DFT results

SnHgSeTe, sheet; GGA-PBE (remark: doubtful); electron affinity χ: 3.78 eV
NbFeCaPbO6 in F-43m; WC; net magnetization: 0.10 Bohr magnetons per atom
Ag2GaAlO4 in C2/m, at 20 GPa; HSE06@PBE; calculated direct band gap: 3.181 eV
alpha-cristobalite SiO2, at p = 5 GPa; DFT-LDA; m_e*: 0.48 m_0; vs experiment: SiO2 (amorphous): electron mass = 0.5 m_e (film, tunnelling effective mass, thermally grown thin oxide, Fowler-Nordheim tunnelling)
Ru3FeNi4 in R-3m, at p = 7.5 GPa; GGA-PBE; cell parameter a: 5.125 Å; c-axis lattice parameter: 12.53 Å; density: 10.38 g/cm3; mean nearest-neighbor separation: 2.558 Å; minimum first-shell coordination distance d_min of Ru: 2.558 Å; d_max from Ru to its first coordination shell: 2.562 Å
RuMo2Al in Fm-3m; GGA-PBEsol; electronic density of states near the Fermi level (within about 0.2 eV): 1.238 states/eV per atom; average band velocity magnitude at E_F: 3.421 10⁵ m/s; Drude plasma energy ħω_p averaged over directions: 5.538 eV; product of resistivity and electron mean free path, averaged over directions: 6.786 10⁻¹⁶ Ω m²
WS3 in P4/nmm; PET-OMat-S+D3(BJ) (machine-learned potential); volume: 27.7 A^3/atom
ordered ZnGe0.25Si0.75N2 in P-4, under biaxial strain of -0.8% in the (110) plane; r²SCAN; m_e*: 0.30 m_0